| Crystal | Symmetry | System | Theory | Remark | Substitution energy [eV] |
|---|---|---|---|---|---|
| monoclinic Hf5Zr2C3N4 | No. 8 | oxygen-for-nitrogen substitution (site 3 of 4), substitution level 1/12 | HSE06 | - | -1.43 |
| trigonal ordered Hf0.625Zr0.375C | No. 156 | vanadium-for-zirconium substitution (site 2 of 3), substitution level 1/9 | PBEsol | - | 1.59 |
| orthorhombic Ba2Ag3Al4Sn | No. 21 | germanium-for-aluminum substitution (site 3 of 3), substitution level 1/12 | r2SCAN | doubtful | -0.28 |
| hexagonal WRh3 | No. 194 | tin-for-tungsten substitution, substitution level 1/6 | HSE06 | - | -0.26 |
| monoclinic Cu2CoSiO5 | No. 12 | indium-for-cobalt substitution, substitution level 1/4 | PBEsol | doubtful | -1.45 |
| orthorhombic BaBi2O6 | No. 70 | tungsten-for-bismuth substitution, substitution level 1/8 | r²SCAN+rVV10+SOC | doubtful: it includes the strain energy of another functional's geometry | -5.76 |
| orthorhombic Cd3STe2 | No. 44 | phosphorus-for-sulfur substitution, substitution level 1/5 | PBEsol | - | 1.90 |
| trigonal ordered ZnS0.5Se0.375Te0.125 | No. 156 | antimony-for-sulfur substitution (site 3 of 4), substitution level 1/12 | r²SCAN+D4 | doubtful: it includes the strain energy of another functional's geometry | 3.19 |
| monoclinic ZrSn3S4Se4 | No. 12 | chlorine-for-sulfur substitution (next to 3 Sn), substitution level 1/8 | r²SCAN+SOC | doubtful: it includes the strain energy of another functional's geometry | -0.74 |
| orthorhombic indium(II) sulfide | No. 58 | rhodium-for-indium substitution, substitution level 1/16 | LDA | doubtful: it includes the strain energy of another functional's geometry | 0.77 |
| HfAs | R3m | Zr substituting for Hf (site 2 of 2), 1 in 14 | PBEsol | - | -0.40 |
| orthorhombic KHgC2N2I | No. 63 | strontium-for-potassium substitution, substitution level 1/6 | r2SCAN | doubtful | -0.39 |
| Ba2SrSn2Sb4 | C2/m | Ge substituting for Sb (7-fold site), 1 in 16 | LDA | doubtful: it includes the strain energy of another functional's geometry | 0.14 |
| Zn2PN3 | Cmc21 | Se substituting for P, 1 in 6 | LDA | doubtful: it includes the strain energy of another functional's geometry | 6.90 |
| cubic manganese aluminum | No. 221 | bismuth-for-manganese substitution, substitution level 1/16 | r2SCAN | - | 3.88 |
| rhombohedral Al6C3N2 | No. 166 | sulfur-for-carbon substitution (6-fold site), substitution level 1/12 | SevenNet-l3i5 (machine-learned potential) | - | 0.87 |
| rhombohedral SrTl2O2 | No. 166 | indium-for-thallium substitution, substitution level 1/14 | PET-OMat-S+D3(BJ) (machine-learned potential) | - | -0.11 |
| β′-Mg9Si5 | - | manganese-for-magnesium substitution (4-fold site), substitution level 1/18 | r2SCAN | - | 0.16 |
| alpha-lithium iridate | No. 12 | hafnium-for-iridium substitution, substitution level 1/6 | PET-OMat-S (machine-learned potential) | - | -8.31 |
| monoclinic ordered GeSb2Se1.5Te2.5 | No. 8 | arsenic-for-selenium substitution (next to 3 Sb), substitution level 1/9 | LDA | doubtful: it includes the strain energy of another functional's geometry | 0.42 |
| monoclinic strontium tungsten oxide | No. 15 | lead-for-strontium substitution, substitution level 1/4 | PBEsol | doubtful: it relaxed to a cell whose proportions differ from the given one's by over 8% | 4.61 |
| trigonal La6RhSb2 | No. 157 | lead-for-antimony substitution, substitution level 1/6 | OFR2 | doubtful: it includes the strain energy of another functional's geometry | 1.27 |
| CdHg3Zn4S8 | P3m1 | Al substituting for Zn (site 2 of 4), 1 in 12 | r²SCAN+SOC | doubtful: it includes the strain energy of another functional's geometry | 0.48 |
| trigonal SrBi2O6 | No. 162 | sulfur-for-oxygen substitution, substitution level 1/18 | BLYP | doubtful: it includes the strain energy of another functional's geometry | 2.06 |